Simulation summary

According to DFT-HSE06, a pair made of lithium incorporated on the gallium sublattice and zinc incorporated on the gallium sublattice (LiGa–ZnGa) in gallium nitride GaN (charge -1, spin 1, about Cs symmetry, nucleus: Ga with 4 N at 1.92 to 1.96 Å, 4.78 Å from the atom with the most spin, mean of 2 alike) has a quadrupole coupling eQVzz/h of ⁶⁹Ga of 9.74 MHz, a field-gradient asymmetry η of 0.51, a net spin on the atom (in its Voronoi cell) of -0.005 electrons, a net s spin on the atom (in its PAW sphere) of -0.006 electrons, a net p spin on the atom (in its PAW sphere) of -0.011 electrons and a net d spin on the atom (in its PAW sphere) of 0.009 electrons.